Calculated properties

gadolinium iridium boride (Gd3Ir7B2) [R-3m, no. 166] / r2SCAN / net moment: 1.79 μB/atom
copper chromium titanium selenide (CuCrTiSe4) [Imma, no. 74] / r2SCAN / shear modulus: 32 GPa / Young's modulus: 85 GPa
Sr2Pd4In3 [Cmce] / r2SCAN / energy of formation: -0.69 eV/atom
La4As2O9 [P1, no. 1] / r2SCANh / computed band gap: 3.94 eV